compound	symmetry	case	theory	net spin moment [μ_B/atom]	observed
hexagonal intermetallic Ti2CrCo3	P63/mmc, no. 194	-	DFT (PBE)	0.00	-
Heusler Co2FeSi	-	(001) plane strained biaxially by -1%	DFT (PBE)	1.35	unstrained Co2FeSi (L2_1 Heusler, Fm-3m): saturation moment per atom = 1.5 μB
orthorhombic potassium sodium nickel arsenide K2NaNiAs2	Ibam, no. 72	-	DFT (PBE)	0.00	-
cubic intermetallic CoSn	Pm-3m, no. 221	-	r2SCAN meta-GGA	0.50	-
FePtPdNi	Pmmm	-4.5% biaxial strain in the (010) plane	DFT (PBE)	1.13	-
Fe2RhAl	P4/mmm	-	DFT-LDA	1.04	-
tetragonal intermetallic LaMn4Ga8	I4/mmm, no. 139	-	DFT (PBEsol)	0.68	-
ThCo3	R-3m	+1% biaxial strain in the (0001) plane	DFT (PBEsol)	0.18	-
monoclinic hafnium tungsten vanadium oxide HfW2VO8	P2/m, no. 10	-	DFT (PBEsol)	0.41	-
TiMo2ReS8	P3m1	-	DFT-LDA	0.04	-
orthorhombic scandium titanium iron oxide Sc2TiFeO6	Amm2, no. 38	-	DFT (PBE)	0.40	-
T′-phase praseodymium cuprate	-	(001) plane strained biaxially by -1%	DFT (PBE)	0.51	-
hexagonal manganese thallium phosphide Mn2TlP3	P-6m2, no. 187	under 9 GPa	r2SCAN meta-GGA	0.61	-
orthorhombic lanthanum manganite (LaMnO3)	Pnma, no. 62	(001) plane strained biaxially by +1.6%	TPSS	0.80	-
FeLi6Cl8 Suzuki phase	-	-	DFT (PBE)	0.27	-
trigonal V2Ti3S2Se8	P3m1, no. 156	-	DFT-LDA	0.08	-